Computed values

Q: What does GGA-PBE give for TiTaRuCu (F-43m)?
A: The lowest optical phonon at the zone centre (negative if imaginary) is 118.6 cm⁻¹.